Calculated properties

According to r2SCAN, CuGa3P2Se2 (P-4m2) has an elastic shear modulus of 43 GPa and a Young modulus of 110 GPa.

At the r²SCAN+rVV10 with HSE06 band edges level, Pnma ZrGe(001) on P63/mmc MnTe(10-10) (remark: this method failed a lab check: a barrier's change between two metals on one substrate) shows an n-type Schottky barrier of 0.519 eV and a p-type Schottky barrier of 0.546 eV.

At the r2SCAN level, FeCo3Al2 (P-3m1) shows a ΔEf of -0.4 eV atom⁻¹.

According to r²SCAN+rVV10 with HSE06 band edges, a film of AuI(001) on InP(110), lattice match 2 has a valence band lineup (AuI measured from InP) of 0.335 eV and a conduction band lineup (AuI measured from InP) of 1.05 eV.

At the r²SCAN+rVV10 level, SrSiO3(10-1)/Zr2N2S(0001), lattice match 2 shows an ideal work of separation (W_sep) of 0.813 J/m2, a d_min (film–substrate) of 2.09 Å and an interfacial dipole shift of -0.766 eV.

At the r²SCAN+rVV10 level, Immm CsS(101) on R-3m Sb2Te3(0001) shows an ideal work of separation (W_sep) of 0.208 J/m2, a d_min (film–substrate) of 3.82 Å and an interfacial dipole shift of -1.60 eV.

At the r²SCAN+rVV10 with HSE06 band edges level, a PtSe2/PtTeSe van der Waals heterostructure shows a conduction band lineup (PtSe2 measured from PtTeSe) of 0.334 eV.

According to r2SCAN, CdTe(110) contacted by HfSi has a specific interfacial energy of 0.752 J/m2.

According to r²SCAN+rVV10, In(001)/Mn2Au(001) has an ideal work of separation (W_sep) of 2.36 J/m2, a d_min (film–substrate) of 2.93 Å and a work function difference (In minus Mn2Au) of -0.655 eV.

At the r²SCAN+rVV10 with HSE06 band edges level, ZrN(100) on CsPbF3(100) (remark: this method failed a lab check: a barrier's change between two metals on one substrate) shows an n-type Schottky barrier of -0.319 eV and a p-type Schottky barrier of 3.08 eV.

According to r²SCAN+rVV10 with HSE06 band edges, a film of BeTe(110) on Ca3Ti2O7(100), lattice match 2 has a valence band lineup (BeTe measured from Ca3Ti2O7) of 3.24 eV and a conduction band lineup (BeTe measured from Ca3Ti2O7) of 1.59 eV.

According to r2SCAN, tetragonal TaRu has a ΔEf of -0.4 eV atom⁻¹.